Computed values

orthorhombic Ag1 Fr1 La2 S4 in Cmcm by r²SCAN+rVV10 => energy of formation -1.91 eV/atom